- alpha-Al<sub>2</sub>O<sub>3</sub>, Fe substitutional on Al, charge state +1, total spin 1, approximate point group C1: HSE06 hybrid DFT net spin magnetization summed over all Al sites 0.02 electrons, net spin magnetization summed over all Fe sites 2.01 electrons, net spin magnetization summed over all O sites -0.03 electrons
- wurtzite AlN, vacancy–B defect pair (Vac<sub>Al</sub>–B<sub>Al</sub>), 0 charge state, S = 3/2, symmetry close to C1: PBEsol on HSE06 geometries net spin magnetization summed over all Al sites 0.07 electrons, net spin magnetization summed over all B sites -0.01 electrons, net spin magnetization summed over all N sites 2.94 electrons
- quartz (SiO<sub>2</sub>) [P3<sub>2</sub>21], N–Al defect pair (N<sub>O</sub>–Al<sub>Si</sub>), +1 charge state, S = 1/2, symmetry close to C1: HSE06 hybrid DFT net spin magnetization summed over all Al sites 0.00 electrons, net spin magnetization summed over all N sites 0.67 electrons, net spin magnetization summed over all O sites 0.32 electrons, net spin magnetization summed over all Si sites 0.01 electrons
- sinoite (Si<sub>2</sub>N<sub>2</sub>O), H–Al defect pair (H<sub>i</sub>–Al<sub>Si</sub>), -1 charge state, S = 1/2, symmetry close to C1: r2SCAN on HSE06 geometries (remark: this charge is never the stable one) net spin magnetization summed over all Al sites 0.00 electrons, net spin magnetization summed over all H sites 0.83 electrons, net spin magnetization summed over all N sites 0.12 electrons, net spin magnetization summed over all O sites 0.06 electrons, net spin magnetization summed over all Si sites 0.00 electrons
- diamond cubic Si [Fd-3m], Al on Si's site next to S on Si's site, charge 0, spin 1/2, about Cs symmetry: DD-PBE0 on HSE06 geometries net spin magnetization summed over all Al sites 0.02 electrons, net spin magnetization summed over all S sites 0.06 electrons, net spin magnetization summed over all Si sites 0.93 electrons
- monoclinic HfO2 [P21/c], Al on Hf's site next to F on O's site, charge +1, spin 1/2, on the O site with 3 Hf at a mean 2.08 Å, about C1 symmetry: r2SCAN on HSE06 geometries (remark: a lower, rearranged state exists) net spin magnetization summed over all Al sites 0.00 electrons, net spin magnetization summed over all F sites 0.00 electrons, net spin magnetization summed over all Hf sites -0.03 electrons, net spin magnetization summed over all O sites 1.03 electrons
- anatase TiO<sub>2</sub> [I4<sub>1</sub>/amd], Al substitutional on Ti, net charge 0, electron spin 1/2, roughly Cs local symmetry: r2SCAN on HSE06 geometries (remark: a lower, rearranged state exists) net spin magnetization summed over all Al sites -0.01 electrons, net spin magnetization summed over all O sites 1.06 electrons, net spin magnetization summed over all Ti sites -0.05 electrons
- wurtzite GaN, vacancy–Al defect pair (Vac<sub>Ga</sub>–Al<sub>Ga</sub>), -2 charge state, S = 1/2, symmetry close to C1: PBEsol on HSE06 geometries net spin magnetization summed over all Al sites 0.00 electrons, net spin magnetization summed over all Ga sites 0.01 electrons, net spin magnetization summed over all N sites 0.99 electrons